a free-standing (101) film of 6 cation layers cut from tetragonal (P42/nmc) Hf0.5Zr0.5O2, indexed on a 3.6 × 3.6 × 5.2 Å cell, Hf and Zr in alternate planes, with 2 H2O taken up on each face, doped with 2 N for O and 1 O vacancy per 45 Å² cell, dopants in the second cation layer at the face with the higher vacuum level before doping by one-shot HSE06 on r2SCAN+rVV10 orbitals and geometries (remark: not checked against measurements; includes a lasting rearrangement of the host; sensitive to the arrangement of H; the k-mesh can miss a band edge) -> E$_{vac}$ − E$_{VBM}$ at the face with the higher vacuum level before doping 6.04 eV, IP (face with the lower vacuum level prior to doping) 6.84 eV, χ at the face whose vacuum level was higher before doping 1.34 eV, electron affinity at the face with the lower vacuum level before doping 2.14 eV, calculated E$_{gap}$ (counting any surface states) 4.70 eV